## orthorhombic Cd$_2$MgS$_3$ [Imm2]
PET-OMAD-S (machine-learned potential) results
bulk modulus K: 58 GPa

## chalcopyrite-type LiPN$_2$, +1% axial strain in the [100] direction
DFT (PBEsol) results
bulk modulus K: 135 GPa